Calculations on oxygen on the nitrogen site (site 4 of 5) in ordered Sc₀.₄In₀.₄Ga₀.₂N (Cm) (on 1 of 15 sublattice sites) with PBE (remark: doubtful: it includes the strain energy of another functional's geometry) yield a substitution energy of -1.86 eV.